DFT (PBEsol) predicts that Li<sub>2</sub>CaGeSe<sub>4</sub> (#121) has a volume of 22.5 Å³/atom.